Simulation summary

Compound & Symmetry & Theory & Magnetic moment [μB per atom] \\
\hline
trigonal CsEuCr2O8 & P-3m1, No. 164 & DFT-r2SCAN & 0.50 \\